DFT results

## monoclinic CuFe2Cl8 in #12
r2SCAN+U+rVV10 results
mean Bader atomic volume of copper: 10.5 Å3
mean Bader atomic volume of iron: 11.1 Å3
mean Bader atomic volume of chlorine: 29.8 Å3

## Li3LaI6 in C2
r2SCAN+rVV10 results
mean Bader atomic volume of lithium: 4.3 Å3
mean Bader atomic volume of lanthanum: 22.7 Å3
mean Bader atomic volume of iodine: 51.1 Å3

## trigonal Na2BaCoV2O8 in #147
r2SCAN+U results
mean Bader atomic volume of sodium: 8.4 Å3
mean Bader atomic volume of barium: 23.4 Å3
mean Bader atomic volume of cobalt: 9.0 Å3
mean Bader atomic volume of vanadium: 7.4 Å3
mean Bader atomic volume of oxygen: 15.3 Å3

## triclinic Li6CuB4O10 in #1
r2SCAN+U results
mean Bader atomic volume of lithium: 3.1 Å3
mean Bader atomic volume of copper: 10.2 Å3
mean Bader atomic volume of boron: 1.5 Å3
mean Bader atomic volume of oxygen: 15.9 Å3

## rhombohedral Ca3Y3ScS8 in #166
r²SCAN results
mean Bader atomic volume of calcium: 13.2 Å3
mean Bader atomic volume of yttrium: 14.9 Å3
mean Bader atomic volume of scandium: 10.5 Å3
mean Bader atomic volume of sulfur: 31.0 Å3

## Ba3RhZn in Pmmn
r2SCAN+rVV10 results
mean Bader atomic volume of barium: 36.6 Å3
mean Bader atomic volume of rhodium: 39.4 Å3
mean Bader atomic volume of zinc: 38.0 Å3

## monoclinic C2I2F4 in #14
r2SCAN+rVV10 results
mean Bader atomic volume of carbon: 4.9 Å3
mean Bader atomic volume of iodine: 44.6 Å3
mean Bader atomic volume of fluorine: 14.9 Å3

## HfTaCo4 in F-43m
r²SCAN results
mean Bader atomic volume of hafnium: 12.9 Å3
mean Bader atomic volume of tantalum: 15.3 Å3
mean Bader atomic volume of cobalt: 12.7 Å3

## Ge2SeS in Pmc21
r2SCAN+rVV10 results
mean Bader atomic volume of germanium: 19.1 Å3
mean Bader atomic volume of selenium: 26.6 Å3
mean Bader atomic volume of sulfur: 24.7 Å3

## monoclinic Sr2Zn2AsP2 in #12
r²SCAN results
mean Bader atomic volume of strontium: 18.9 Å3
mean Bader atomic volume of zinc: 14.9 Å3
mean Bader atomic volume of arsenic: 32.0 Å3
mean Bader atomic volume of phosphorus: 29.5 Å3

## orthorhombic LaCuZn2Ga in #44
r²SCAN results
mean Bader atomic volume of lanthanum: 22.5 Å3
mean Bader atomic volume of copper: 17.5 Å3
mean Bader atomic volume of zinc: 17.7 Å3
mean Bader atomic volume of gallium: 19.1 Å3

## rhombohedral ZrNb2Mn9 in #166
r²SCAN results
mean Bader atomic volume of zirconium: 15.5 Å3
mean Bader atomic volume of niobium: 16.8 Å3
mean Bader atomic volume of manganese: 14.5 Å3

## Tl2CoCr2Se6 in C2/m
r²SCAN results
mean Bader atomic volume of thallium: 29.5 Å3
mean Bader atomic volume of cobalt: 10.5 Å3
mean Bader atomic volume of chromium: 10.7 Å3
mean Bader atomic volume of selenium: 27.6 Å3

## orthorhombic LaPd5In2 in #71
r²SCAN results
mean Bader atomic volume of lanthanum: 19.7 Å3
mean Bader atomic volume of palladium: 19.8 Å3
mean Bader atomic volume of indium: 19.4 Å3

## triclinic Mg4Ga2Sn3 in #2
r²SCAN results
mean Bader atomic volume of magnesium: 7.4 Å3
mean Bader atomic volume of gallium: 29.6 Å3
mean Bader atomic volume of tin: 38.5 Å3

## hexagonal Fe3Ir in #194
r²SCAN results
mean Bader atomic volume of iron: 10.6 Å3
mean Bader atomic volume of iridium: 18.4 Å3

## triclinic Mn22GeC6 in #2
r²SCAN results
mean Bader atomic volume of manganese: 10.8 Å3
mean Bader atomic volume of germanium: 15.2 Å3
mean Bader atomic volume of carbon: 9.8 Å3

## monoclinic Ag2Al in #8
r²SCAN results
mean Bader atomic volume of silver: 18.7 Å3
mean Bader atomic volume of aluminum: 12.3 Å3

## orthorhombic Mg6Pd2In in #71
r²SCAN results
mean Bader atomic volume of magnesium: 8.5 Å3
mean Bader atomic volume of palladium: 41.2 Å3
mean Bader atomic volume of indium: 48.6 Å3

## CaAl2Si3O10 in Cc
r²SCAN results
mean Bader atomic volume of calcium: 13.6 Å3
mean Bader atomic volume of aluminum: 3.5 Å3
mean Bader atomic volume of silicon: 2.8 Å3
mean Bader atomic volume of oxygen: 18.2 Å3

## monoclinic Ca3Ga2Bi4 in #15
r2SCAN+rVV10 results
mean Bader atomic volume of calcium: 16.2 Å3
mean Bader atomic volume of gallium: 21.3 Å3
mean Bader atomic volume of bismuth: 47.1 Å3

## monoclinic NaNi3O6 in #12
r2SCAN+U results
mean Bader atomic volume of sodium: 9.3 Å3
mean Bader atomic volume of nickel: 6.9 Å3
mean Bader atomic volume of oxygen: 13.4 Å3

## tetragonal La2Pd4AsP3 in #115
r²SCAN results
mean Bader atomic volume of lanthanum: 20.8 Å3
mean Bader atomic volume of palladium: 17.7 Å3
mean Bader atomic volume of arsenic: 17.8 Å3
mean Bader atomic volume of phosphorus: 18.0 Å3

## tetragonal CuAuAl2Se4 in #121
r²SCAN results
mean Bader atomic volume of copper: 15.1 Å3
mean Bader atomic volume of gold: 26.3 Å3
mean Bader atomic volume of aluminum: 6.7 Å3
mean Bader atomic volume of selenium: 32.0 Å3

## trigonal TlPbNpBr6 in #163
r2SCAN+U results
mean Bader atomic volume of thallium: 34.9 Å3
mean Bader atomic volume of lead: 25.6 Å3
mean Bader atomic volume of neptunium: 22.6 Å3
mean Bader atomic volume of bromine: 43.6 Å3

## orthorhombic Zr4NiRu3 in #47
r²SCAN results
mean Bader atomic volume of zirconium: 13.4 Å3
mean Bader atomic volume of nickel: 17.7 Å3
mean Bader atomic volume of ruthenium: 21.9 Å3

## monoclinic V5W5Si6 in #8
r²SCAN results
mean Bader atomic volume of vanadium: 10.2 Å3
mean Bader atomic volume of tungsten: 15.6 Å3
mean Bader atomic volume of silicon: 14.9 Å3

## monoclinic Cu2NpI6 in #12
r2SCAN+U+rVV10 results
mean Bader atomic volume of copper: 15.6 Å3
mean Bader atomic volume of neptunium: 22.0 Å3
mean Bader atomic volume of iodine: 45.7 Å3

## monoclinic C4H6N4O in #14
r2SCAN+rVV10 results
mean Bader atomic volume of carbon: 8.9 Å3
mean Bader atomic volume of hydrogen: 2.6 Å3
mean Bader atomic volume of oxygen: 14.8 Å3
mean Bader atomic volume of nitrogen: 17.8 Å3

## tetragonal RhPdCu6 in #123
r²SCAN results
mean Bader atomic volume of rhodium: 15.6 Å3
mean Bader atomic volume of palladium: 15.5 Å3
mean Bader atomic volume of copper: 11.2 Å3

## orthorhombic AuAl in #62
r²SCAN results
mean Bader atomic volume of gold: 27.2 Å3
mean Bader atomic volume of aluminum: 7.3 Å3

## rhombohedral SrCa2LaAu4 in #166
r²SCAN results
mean Bader atomic volume of strontium: 18.8 Å3
mean Bader atomic volume of calcium: 14.4 Å3
mean Bader atomic volume of lanthanum: 22.0 Å3
mean Bader atomic volume of gold: 33.5 Å3